DFT results

Compound & Symmetry & System & Theory & Result \\
\hline
tetragonal Ru2Ga3 & I4/mmm & -0.75% [100] uniaxial strain & PBEsol+DMFT & largest lasting magnetic moment of any d shell in the paramagnetic regime 0.065 Bohr magnetons; largest instantaneous d-shell magnetic moment 1.437 Bohr magnetons; quasiparticle mass enhancement 1.097 \\
monoclinic Ca2ZnNi2 & C2/m & - & PBEsol+DMFT & largest lasting magnetic moment of any d shell in the paramagnetic regime 0.050 Bohr magnetons; largest instantaneous d-shell magnetic moment 0.882 Bohr magnetons; quasiparticle mass enhancement 1.164 \\
rhombohedral V2SSeTe2 & R3m & in the Zr2SSeTe2 lattice & PBEsol+DMFT & largest lasting magnetic moment of any d shell in the paramagnetic regime 1.004 Bohr magnetons; largest instantaneous d-shell magnetic moment 2.092 Bohr magnetons; quasiparticle mass enhancement 1.966 \\
TaMoN & P4/nmm & - & PBEsol+DMFT & largest lasting magnetic moment of any d shell in the paramagnetic regime 0.057 Bohr magnetons; largest instantaneous d-shell magnetic moment 1.709 Bohr magnetons; quasiparticle mass enhancement 1.051 \\
triclinic Ta5NbAs2P4 & P1 & - & PBEsol+DMFT & largest lasting magnetic moment of any d shell in the paramagnetic regime 0.015 Bohr magnetons; largest instantaneous d-shell magnetic moment 1.717 Bohr magnetons; quasiparticle mass enhancement 1.016 \\
rhombohedral Sc2RhZn3 & R-3m & - & PBEsol+DMFT & largest lasting magnetic moment of any d shell in the paramagnetic regime 0.052 Bohr magnetons; largest instantaneous d-shell magnetic moment 1.117 Bohr magnetons; quasiparticle mass enhancement 1.024 \\
rhombohedral RbRhO2 & R-3m & - & PBEsol+DMFT & largest lasting magnetic moment of any d shell in the paramagnetic regime 0.036 Bohr magnetons; largest instantaneous d-shell magnetic moment 1.023 Bohr magnetons \\
hexagonal TaMoRu3Pt3 & P-6m2 & - & PBEsol+DMFT & largest lasting magnetic moment of any d shell in the paramagnetic regime 0.069 Bohr magnetons; largest instantaneous d-shell magnetic moment 1.788 Bohr magnetons; quasiparticle mass enhancement 1.121 \\
trigonal Hf3V2CN4 & P3m1 & - & PBEsol+DMFT & largest lasting magnetic moment of any d shell in the paramagnetic regime 0.281 Bohr magnetons; largest instantaneous d-shell magnetic moment 1.721 Bohr magnetons; quasiparticle mass enhancement 1.151 \\
orthorhombic SrCaIr2Fe2Ge4 & C222 & - & PBEsol+DMFT & largest lasting magnetic moment of any d shell in the paramagnetic regime 1.303 Bohr magnetons; largest instantaneous d-shell magnetic moment 2.090 Bohr magnetons; quasiparticle mass enhancement 2.250 \\
orthorhombic CaNiAg & Imma & - & PBEsol+DMFT & largest lasting magnetic moment of any d shell in the paramagnetic regime 0.107 Bohr magnetons; largest instantaneous d-shell magnetic moment 0.940 Bohr magnetons; quasiparticle mass enhancement 1.296 \\
VHf2WC4 & Pmmm & - & PBEsol+DMFT & largest lasting magnetic moment of any d shell in the paramagnetic regime 0.309 Bohr magnetons; largest instantaneous d-shell magnetic moment 1.803 Bohr magnetons; quasiparticle mass enhancement 1.167 \\
NbAu3 & P4/mmm & - & PBEsol+DMFT & largest lasting magnetic moment of any d shell in the paramagnetic regime 0.180 Bohr magnetons; largest instantaneous d-shell magnetic moment 1.766 Bohr magnetons; quasiparticle mass enhancement 1.101 \\
CoAuSn & I4/mmm & - & PBEsol+DMFT & largest lasting magnetic moment of any d shell in the paramagnetic regime 0.477 Bohr magnetons; largest instantaneous d-shell magnetic moment 1.475 Bohr magnetons; quasiparticle mass enhancement 1.699 \\
ilmenite-type LiNbO3 & - & (11-20) in-plane biaxial strain of +2% & PBEsol+DMFT & largest lasting magnetic moment of any d shell in the paramagnetic regime 0.000 Bohr magnetons; largest instantaneous d-shell magnetic moment 1.366 Bohr magnetons \\
tetragonal SrCr2C2 & I4/mmm & (001) in-plane biaxial strain of +0.5% & PBEsol+DMFT & largest lasting magnetic moment of any d shell in the paramagnetic regime 0.552 Bohr magnetons; largest instantaneous d-shell magnetic moment 1.958 Bohr magnetons; quasiparticle mass enhancement 1.479 \\
tetragonal Sr4NiAu & P4/mmm & - & PBEsol+DMFT & largest lasting magnetic moment of any d shell in the paramagnetic regime 0.026 Bohr magnetons; largest instantaneous d-shell magnetic moment 0.793 Bohr magnetons; quasiparticle mass enhancement 1.015 \\
AuPd2Sn & P4/mmm & on the lattice of AuAg2Sn & PBEsol+DMFT & largest lasting magnetic moment of any d shell in the paramagnetic regime 0.018 Bohr magnetons; largest instantaneous d-shell magnetic moment 0.661 Bohr magnetons; quasiparticle mass enhancement 1.024 \\
trigonal CaVZnF6 & P312 & (0001) in-plane biaxial strain of +2.4% & PBEsol+DMFT & largest lasting magnetic moment of any d shell in the paramagnetic regime 2.992 Bohr magnetons; largest instantaneous d-shell magnetic moment 3.020 Bohr magnetons \\
monoclinic VWSb4 & Cm & - & PBEsol+DMFT & largest lasting magnetic moment of any d shell in the paramagnetic regime 0.507 Bohr magnetons; largest instantaneous d-shell magnetic moment 1.998 Bohr magnetons; quasiparticle mass enhancement 1.314 \\
RhPdO2 delafossite & - & - & PBEsol+DMFT & largest lasting magnetic moment of any d shell in the paramagnetic regime 0.131 Bohr magnetons; largest instantaneous d-shell magnetic moment 1.033 Bohr magnetons; quasiparticle mass enhancement 1.309 \\
Nb4Cu3 & P6/mmm & - & PBEsol+DMFT & largest lasting magnetic moment of any d shell in the paramagnetic regime 0.129 Bohr magnetons; largest instantaneous d-shell magnetic moment 1.775 Bohr magnetons; quasiparticle mass enhancement 1.109 \\
orthorhombic VAl2 & Cmmm & - & PBEsol+DMFT & largest lasting magnetic moment of any d shell in the paramagnetic regime 0.455 Bohr magnetons; largest instantaneous d-shell magnetic moment 1.938 Bohr magnetons; quasiparticle mass enhancement 1.419 \\
cubic TiAl3 & - & - & PBEsol+DMFT & largest lasting magnetic moment of any d shell in the paramagnetic regime 0.178 Bohr magnetons; largest instantaneous d-shell magnetic moment 1.656 Bohr magnetons; quasiparticle mass enhancement 1.132 \\
PtIrCu2 & Fm-3m & - & PBEsol+DMFT & largest lasting magnetic moment of any d shell in the paramagnetic regime 0.029 Bohr magnetons; largest instantaneous d-shell magnetic moment 0.427 Bohr magnetons; quasiparticle mass enhancement 1.008 \\
monoclinic CuC4N2H4Cl2 & C2/m & under 3 GPa pressure & PBEsol+DMFT & largest lasting magnetic moment of any d shell in the paramagnetic regime 0.724 Bohr magnetons; largest instantaneous d-shell magnetic moment 0.869 Bohr magnetons \\
Mg2YFe2 & I4/mmm & - & PBEsol+DMFT & largest lasting magnetic moment of any d shell in the paramagnetic regime 1.768 Bohr magnetons; largest instantaneous d-shell magnetic moment 2.271 Bohr magnetons; quasiparticle mass enhancement 4.355 \\
trigonal DyNi2O6 & P-31m & - & PBEsol+DMFT & largest lasting magnetic moment of any d shell in the paramagnetic regime 0.145 Bohr magnetons; largest instantaneous d-shell magnetic moment 1.250 Bohr magnetons; quasiparticle mass enhancement 1.126 \\
cubic TaNiCo4 & F-43m & - & PBEsol+DMFT & largest lasting magnetic moment of any d shell in the paramagnetic regime 0.432 Bohr magnetons; largest instantaneous d-shell magnetic moment 1.487 Bohr magnetons; quasiparticle mass enhancement 1.759 \\
orthorhombic Rh3AsP & I212121 & (100) in-plane biaxial strain of +2.4% & PBEsol+DMFT & largest lasting magnetic moment of any d shell in the paramagnetic regime 0.059 Bohr magnetons; largest instantaneous d-shell magnetic moment 1.188 Bohr magnetons; quasiparticle mass enhancement 1.109 \\
CoPdSi2 & Pmc21 & - & PBEsol+DMFT & largest lasting magnetic moment of any d shell in the paramagnetic regime 0.089 Bohr magnetons; largest instantaneous d-shell magnetic moment 1.315 Bohr magnetons; quasiparticle mass enhancement 1.204 \\
tetragonal CaNiSn & P4/nmm & - & PBEsol+DMFT & largest lasting magnetic moment of any d shell in the paramagnetic regime 0.091 Bohr magnetons; largest instantaneous d-shell magnetic moment 0.947 Bohr magnetons; quasiparticle mass enhancement 1.212 \\